Computed values

Sc₂FeSi₂(201̄) surface [#12], terminated by Sc over ScSi by DFT (r2SCAN) -> work function 3.12 eV
LuCoC₂(111) surface [#38], terminated by Co over Lu by DFT (r2SCAN) -> work function 3.46 eV
NiAs-type IrSn(0001) surface, terminated by Sn over Ir by DFT (r2SCAN) -> work function 3.57 eV
Bi2In2Te5 [P-3m1], (10-10) surface, ending in Te (out of BiTe2) over BiTe (out of BiTe2) and In2Te by r2SCAN+rVV10 -> work function 4.74 eV
VW₂Al(011) surface [#40], terminated by VWAl over W by DFT (r2SCAN) -> work function 4.56 eV
Ti3AlC [Cmcm], (010) surface, ending in 2 Ti over Ti by DFT (r2SCAN) -> work function 3.65 eV
Sc₄SeS₂(0001) surface [#166], terminated by a half layer of Se over Sc by DFT (r2SCAN) -> work function 4.75 eV
HfZr3C4 [Pm-3m], (100) surface, ending in HfZrC2 over Zr2C2 by DFT (r2SCAN) -> work function 4.10 eV
YScAl₄(110) surface [#216], terminated by 2 Al over YScAl₂ by DFT (r2SCAN) -> work function 4.41 eV
inverse Heusler Fe₂NiSi(111) surface, terminated by Fe over Ni by DFT (r2SCAN) -> work function 3.86 eV
rock-salt terbium antimonide(110) surface, terminated by TbSb over TbSb by r2SCAN+rVV10 -> work function 4.08 eV
Ni₃Cu(001) surface [#12], terminated by a half layer of Cu over Ni by DFT (r2SCAN) -> work function 4.63 eV
MgZr4C3 [R-3m], (01-12) surface, ending in Zr over C, Zr and MgC by DFT (r2SCAN) -> work function 3.08 eV
LaAl₄(101) surface [#139], terminated by a half layer of La over Al by DFT (r2SCAN) -> work function 3.21 eV
Eu2BiS4 [Pnma], (100) surface, ending in S over Bi (out of BiS) and S by DFT (r2SCAN) -> work function 5.27 eV
Pd3In7 [Im-3m], (111) surface, ending in In over Pd3In3 by DFT (r2SCAN) -> work function 3.95 eV
Ni₃AuSi₆(101̄1) surface [#166], terminated by a half layer of Ni over Si, Si, Si, Ni and Au by DFT (r2SCAN) -> work function 4.74 eV
Nb₄FeP(001) surface [#124], terminated by 4 Nb over FeP by DFT (r2SCAN) -> work function 4.18 eV
yttrium tetraboride(221) surface [#127], terminated by a half layer of B over Y by DFT (r2SCAN) -> work function 3.67 eV; vs lab value: YB4 (phase not stated): work function = 3.45 eV (1890 K, effective work function, approximate, thermionic emission)
La₂PtAs₂(101̄0) surface [#194], terminated by As (out of La₂As) over 2 La (out of La₂As) and Pt₂As₂ by r2SCAN+rVV10 -> work function 3.68 eV
Zr₂Ir(110) surface [#140], terminated by 2 Zr over Zr by DFT (r2SCAN) -> work function 3.40 eV
Ni₃VTe₂Se₂(110) surface [#35], terminated by Ni over Te by DFT (r2SCAN) -> work function 4.76 eV
UFeGa₅(112) surface [#123], terminated by 2 Ga over UFeGa by DFT (r2SCAN) -> work function 4.00 eV
Cu₃GaV₄O₁₄(010) surface [#1], terminated by O over VO (out of V₂O), O, O, Ga and O by r2SCAN+U -> work function 7.11 eV
SrNiSi₃(001) surface [#107], terminated by Ni over 2 Si by DFT (r2SCAN) -> work function 4.65 eV
ScRh₂Ge(101) surface [#139], terminated by Rh over Ge by DFT (r2SCAN) -> work function 4.51 eV
Hf₃TiN₂(011) surface [#38], terminated by a half layer of N over Hf by DFT (r2SCAN) -> work function 4.23 eV
NbP2 [C2/m], (20-1) surface, ending in P over P and Nb by DFT (r2SCAN) -> work function 5.08 eV
Sr₃Au₄Sb₂(010) surface [#12], terminated by Sr₃Au₄Sb₂ over Sr₃Au₄Sb₂ by r2SCAN+rVV10 -> work function 3.63 eV
GeV₄Se₈(101) surface [#119], terminated by a half layer of V over 2 Se by DFT (r2SCAN) -> work function 4.74 eV
EuAg₅(101̄1) surface [#191], terminated by a half layer of Ag over EuAg₂ by DFT (r2SCAN) -> work function 3.46 eV
Ti8Al4CO3 [P-3m1], (0001) surface, ending in Ti over C by DFT (r2SCAN) -> work function 4.69 eV